DFT results

Within r2SCAN+U, monoclinic AgCu3F6 (C2/m, #12) is found to have a net spin moment of 0.00 μ_B/atom.
Within r2SCAN+rVV10, BaIn2Sb2 (P63/mmc) is found to have a Ba 5d partial density of states at the Fermi level per eV per Ba atom of 0.001, an In 5s partial density of states at the Fermi level per eV per In atom of 0.001, an In 5p partial density of states at the Fermi level per eV per In atom of 0.00, a Sb 5s partial density of states at the Fermi level per eV per Sb atom of 0.00 and a Sb 5p partial density of states at the Fermi level per eV per Sb atom of 0.002.
rhombohedral SrAu9Bi2 (R-3m, #166) was studied in r2SCAN meta-GGA, where its Sr 4d partial density of states at the Fermi level per eV per Sr atom equals 0.41, its Au 5d partial density of states at the Fermi level per eV per Au atom equals 0.085, its Bi 6s partial density of states at the Fermi level per eV per Bi atom equals 0.032 and its Bi 6p partial density of states at the Fermi level per eV per Bi atom equals 0.66.
Within r2SCAN+rVV10, monoclinic ScSbS3 (P2_1/m, #11) is found to have an in-plane electron effective mass of 0.59 m_0, an electron effective mass for density of states calculations of 1.1 m_0, a CB effective density of states at 300 K of 2.9e+19 cm^-3, an energy of the next conduction band above the lowest one of 0.30 eV, a mh of 0.61 m_0 and an in-plane effective mass of holes of 0.55 m_0.
Within r2SCAN+rVV10, monoclinic RbAgZrSe2S (P2_1/m, #11) is found to have a b-axis electron effective mass of 0.36 m_0, an effective electron mass along a* of 1.3 m_0 and an electron effective mass me* along the c direction of 3.2 m_0.
Within r2SCAN meta-GGA, BaZnSi3O8 (P-1) is found to have a principal EFG component Vzz at the Ba site of 15.3 ×10²¹ V/m², a η of the EFG at Ba of 0.72, a magnitude of CQ(Ba) of 87.5 MHz, a Ba NQR frequency ν_NQR (highest line) of 47.3 MHz, a principal EFG component Vzz at the Zn site of 4.67 ×10²¹ V/m² and a η of the EFG at Zn of 0.86.
Within r2SCAN meta-GGA, hexagonal Zr3IrAu2Zn3 (P-62m, #189) is found to have a Zr 4d partial density of states at the Fermi level per eV per Zr atom of 1.00, an Ir 5d partial density of states at the Fermi level per eV per Ir atom of 0.25, an Au 5d partial density of states at the Fermi level per eV per Au atom of 0.11 and a Zn 3d partial density of states at the Fermi level per eV per Zn atom of 0.010.
Within r2SCAN meta-GGA, Fe2RhAu (Pmmm) is found to have a calculated E_gap of 0.00 eV.